| Formula | System | Theory | Remark | QCC C_Q for Zn-67 [MHz] |
|---|---|---|---|---|
| low-density amorphous InGaZnO4 (5.53 g/cm³) | Zn atom (bonded to 4 O at 1.96 to 2.06 Å), pristine, quenched model 6 | r2SCAN with semicore states | such values missed their lab check; a learned potential made the glass | 23.5 |